Calculated properties

Crystal  Symmetry  Theory  Remark  E_mix (ref. PbCdSn₂Se₄ and PbCdSn₂S₄, both C2/m) [meV/atom]
monoclinic PbCdSn₂SeS₃  Cm  CAM-B3LYP  doubtful: it includes the strain energy of another functional's geometry  2.429
PbCdSn2Se2S2  C2/m  LDA  doubtful: it includes the strain energy of another functional's geometry  3.022